Computed values

compound & system & method & gap of the paramagnet by DMFT [eV] & paramagnet's largest lasting local moment along one axis by DMFT [μB] & largest instantaneous local moment along one axis by DMFT [μB] \\
\hline
O3-type sodium ferrite & double counting: following, kelvin: 600 & PBEsol+DMFT at 600 K, paramagnetic & 4.2 & 4.7 & 4.75 \\